First-principles data

When Re on Ga's site in wurtzite GaN (space group P63mc) (charge +2, spin 1, about C3v symmetry) is calculated with DD-PBE0 on HSE06 geometries, the net spin on all the Ga atoms is 0.18 electrons, the net spin on all the N atoms is 0.47 electrons and the net spin on all the Re atoms is 1.34 electrons.